Computed values

K3Cu3P2 (R-3m), at 1 GPa
functional: HSE06
change in volume: -3.326 %

ordered Ga₀.₅Al₀.₅BN₂ (R3m, #160), pressure: 6 GPa
functional: r2SCAN
change in volume: -2.224 %

Co2 Mn1 Pd1 (P4mm, #99), pressure: 9 GPa
functional: r2SCAN
change in volume: -4.968 %

Sn3Ge4C (P3m1), at 1.5 GPa
functional: r2SCAN
change in volume: -2.140 %

Bi1 P1 Sc2 (P6₃/mmc, #194), pressure: 0.5 GPa
functional: r2SCAN
change in volume: -0.622 %

Cd3HgTe4 (R3m), at 1 GPa
functional: HSE06
change in volume: -2.346 %

Ir5 Pt3 (P4/mmm, #123), pressure: 2.5 GPa
functional: r2SCAN
change in volume: -0.742 %

rhombohedral double perovskite Ba₂BiTaO₆, pressure: 20 GPa
functional: r2SCAN
change in volume: -10.90 %

ordered Sc₀.₅Al₀.₅N (R3̄m, #166), pressure: 2.5 GPa
functional: r2SCAN
change in volume: -1.027 %

Co1 Rh5 (P4/mmm, #123), pressure: 3 GPa
functional: PBEsol
change in volume: -1.045 %

MgCN2 (P63/mmc), at 3 GPa
functional: r2SCAN
change in volume: -2.824 %

I3 Li2 Tl1 (P4̄m2, #115), pressure: 2 GPa
functional: r2SCAN
change in volume: -8.925 %